Crystal	Symmetry	System	Theory	Result
CuRbCl3	I4/mcm	(100) facet, film thickness 7.0 Å	PET-OMat-S (machine-learned potential)	E_surf 0.07 J/m^2
WMoTl2BaO8	R3m	-	DFT (PBEsol)	E_form -2.05 eV per atom